hexagonal tungsten disilicide (WSi₂) (space group P6₄22, #181) (on the lattice of MnSi2) was studied in r2SCAN meta-GGA, where its lowest optical phonon at the zone centre (negative if imaginary) equals 173.8 cm⁻¹. monoclinic Al₂GeSi (space group Cm, #8) was studied in rSCAN, where its density of states within about 0.2 eV of the Fermi level equals 0.392 states/eV per atom. Within sX-LDA, tetragonal GeSi₂ (space group I4₁/amd, #141) (+1% uniaxial strain along [100]) is found to have a calculated band gap of 0.65 eV. orthorhombic Ti₃GaAl₂ (space group Cmmm, #65) was studied in HSE12s (remark: without LO-TO splitting), where its highest zone-center phonon equals 334 cm⁻¹. Y2PtCuAl4 (space group Amm2) (on the lattice of Sc2PtCuAl4) was studied in GGA-PBEsol, where its phonon-limited resistivity at 300 K equals 22.7 μΩ cm. tetragonal Ag₂CdSiSe₄ (space group I-42m, #121) was studied in HISS, where its calculated band gap equals 1.78 eV. tetragonal ZrAgAu (space group I4mm, #107) was studied in GGA-PBEsol, where its volume equals 18.3 Å³ per atom. monoclinic YAgSe₂ (space group P2/m, #10) was studied in GGA-PBEsol, where its lowest optical phonon at the zone centre (negative if imaginary) equals 49.53 cm⁻¹, its mean electronic relative permittivity equals 8.632, its mean lattice thermal conductivity at 300 K equals 1.126 W/(m K), its mean lattice thermal conductivity at 300 K with a single isotope of each element equals 1.129 W/(m K) and its long-wavelength refractive index (mean over directions) equals 2.938.